Simulation summary

Cu2MnSe4 in Imma / r2SCAN / resistivity–mean free path product along the worst axis: 35.4 ×10⁻¹⁶ Ω m² / spin polarisation of the current: 42 %